{"formula": "BiSbSeTe₂", "sg": "Imm2, orthorhombic", "xc": "PET-OMAD-S (machine-learned potential)", "formation energy [eV/atom]": -0.1}
{"formula": "VNbTa2Si2", "sg": "Amm2", "case": "at 6 GPa", "xc": "DFT-LDA", "density of states within about 0.2 eV of the Fermi level [states/eV per atom]": 0.520}